Simulation summary

We ran r2SCAN+rVV10 on monoclinic (P21/c) Hf0.5Zr0.5O2 with Al on 6.25% of the cation sites and Ta on 6.25% of the cation sites (clamped to the polar phase's (001) plane at 0% biaxial strain, in its own lowest orientation, one quasi-random Hf14Zr14Al2Ta2O64 cell) and found that its effective coordination number of Ta is 6.7, its mean bond length at Ta sites is 2.041 Å, its effective coordination number of O is 3.3 and its mean bond length at O sites is 2.113 Å.
We ran r2SCAN+rVV10 on Sr-Ta co-doped m-HfO$_2$ (P21/c), 3.12 cat% Sr and 6.25 cat% Ta (0 GPa, Hf$_{29}$Ta$_2$SrO$_{64}$ quasirandom supercell, single configuration) and found that its effective coordination number of Ta is 6.7, its mean bond length at Ta sites is 2.046 Å, its effective coordination number of Hf is 6.7, its mean bond length at Hf sites is 2.126 Å, its effective coordination number of Sr is 6.8 and its mean bond length at Sr sites is 2.364 Å.
We ran r2SCAN+rVV10 on Ba- and Ta-codoped o-ZrO$_2$ (Pca2₁), Ba at 6.25% and Ta at 12.5% of the cation sublattice (0 GPa, Zr$_{26}$Ta$_4$Ba$_2$O$_{64}$ quasirandom supercell, single configuration) and found that its effective coordination number of Ta is 6.5, its mean bond length at Ta sites is 2.042 Å, its effective coordination number of Zr is 6.6, its mean bond length at Zr sites is 2.146 Å, its effective coordination number of Ba is 6.8 and its mean bond length at Ba sites is 2.515 Å.
When Ca- and Ta-codoped o-ZrO$_2$ (Pca2₁), Ca at 6.25% and Ta at 12.5% of the cation sublattice (0 GPa, Zr$_{26}$Ta$_4$Ca$_2$O$_{64}$ quasirandom supercell, single configuration) is calculated with r2SCAN+rVV10, the effective coordination number of Ta is 6.4, the mean bond length at Ta sites is 2.041 Å, the effective coordination number of Zr is 6.6, the mean bond length at Zr sites is 2.142 Å, the effective coordination number of Ca is 6.8 and the mean bond length at Ca sites is 2.301 Å.